First-principles data

S at the Σ11 (113)[1-10] symmetric tilt grain boundary in fcc Cu, 1.18 solute atoms per nm² by PBEsol (remark: the same calculation in r2SCAN missed its lab check) -> segregation energy at the most stable site, relative to the most stable site in bulk Cu (negative = bound) -0.35 eV